Simulation summary

| Compound | Space group | System | Method | Remark | Formation energy [eV] |
|---|---|---|---|---|---|
| Au₇In₆Sb₂ | P3̄m1 | neutral interstitial O atom, 45-atom cell, μi = μi(pure element) | HSE06 | doubtful: it includes the strain energy of another functional's geometry | -1.09 |
| Sc4Ag2ZnAl | R-3m | neutral Ag-on-Al antisite, 32-atom cell, from the pure elements | r2SCAN | - | 0.37 |
| YSiO | R3̄m | neutral Si vacancy, 24-atom cell, μi = μi(pure element) | PBEsol | doubtful | 1.91 |
| GeSi₁₃ | Imm2 | neutral Si vacancy (site 5 of 7), 70-atom host supercell, Ge-rich regime | SevenNet-l3i5 (machine-learned potential) | - | 2.08 |
| ordered Hf₀.₅Ti₀.₅W₇ | Cmmm | neutral W vacancy (site 3 of 6), 32-atom cell, μi = μi(pure element) | r2SCAN | - | 3.30 |
| Cs₂Hg₃I₈ | Cm | neutral Cs vacancy, 26-atom cell, μi = μi(pure element) | PET-OMat-S (machine-learned potential) | - | 4.06 |
| ScTi₂InC | P4/mmm | neutral In vacancy, 30-atom cell, μi = μi(pure element) | LDA | doubtful: it includes the strain energy of another functional's geometry | 4.41 |
| HfZr₂ | P6/mmm | neutral Zr-on-Hf antisite defect, 36-atom host supercell, Zr-rich regime | N12 | doubtful: it includes the strain energy of another functional's geometry | -0.10 |
| Tl₂PdBr₄ | P4/mmm | neutral Pd vacancy, 28-atom cell, μi = μi(pure element) | MACE-MPA-0 (machine-learned potential) | - | 1.48 |
| Ni₂CuAl₅ | R3m | neutral Al-on-Ni antisite defect (6-fold site), 32-atom cell, μi = μi(pure element) | BEEF-vdW | doubtful: it includes the strain energy of another functional's geometry | 1.29 |
| W5MoN6 | P3m1 | neutral N vacancy (site 3 of 6), 48-atom cell, from the pure elements | MACE-MPA-0 (machine-learned potential) | - | 1.92 |
| Ta5NbMo6 | Immm | neutral Nb-on-Ta antisite (site 2 of 3), 24-atom cell, from the pure elements | r²SCAN+SOC | doubtful: it includes the strain energy of another functional's geometry | 0.13 |